Simulation summary

Compound  System  Functional  Remark  Result
bare Ru(0001)  reaction Ru(tmm)(CO)3 → Ru(tmm)(CO)3* (between the inhibitors; Ru(tmm)(CO)3 = tricarbonyl(trimethylenemethane)ruthenium) at a full inhibitor layer of isopropanol (bound by iPrOH → C3H7O* + ½ H2; 3.8 per nm²), 1.57 nm² cell  optB88-vdW//r2SCAN+rVV10  not checked against measurements; the top may be a constrained point on the way into the layer  transition-state energy (relative to the separated reactants) 0.87 eV; activation barrier (from the adsorbed state) 1.47 eV
amorphous Si2N2O  reaction Si-O + HF → Si-F + H-O of one molecule with one Si-O bond, at one 1.63 Å bond picked for a low transition state, with the attacked Si bonded to 3 O and 1 N, and the leaving O to 2 Si at an angle of 122° to the bond  r2SCAN+rVV10  barely checked against measurements; a learned potential made the glass; probably about 0.2 eV too low, to judge by coupled cluster on molecules; the attacked bond doesn't fully break  transition-state energy (relative to the free gas and the empty glass) 0.28 eV; activation barrier (from the molecule's lowest state beside the bond) 0.89 eV